First-principles data

At the r2SCAN+rVV10//rev-vdW-DF2 level, H₂O* + Cl* → HCl* + OH* on Rh(211) (5.6 Cl/nm² precoverage) (slab cell with a surface area of 1.07 nm²) (remark: the same calculation in rev-vdW-DF2 missed its lab check on clean surfaces' barriers; the slab's lower magnetic state isn't used) shows an activation barrier from the separately adsorbed reactants of 1.60 eV, a reverse activation barrier from the separately adsorbed products of 0.50 eV and an energy of the transition state less that on the clean surface, both relative to the gas of 1.11 eV.